Simulation summary

Hf3TiO8 in I-42m, #121
functional: PET-OMat-S+D3(BJ) (machine-learned potential)
HfO2–TiO2 mixing energy (P42/nmc endmembers as reference): -26.98 meV per atom

HfTi3O8 in I-42m, #121
functional: MACE-MPA-0 (machine-learned potential)
remark: doubtful: the cell and its end members may not have kept one structure
HfO2–TiO2 mixing energy (P42/nmc endmembers as reference): -5.334 meV per atom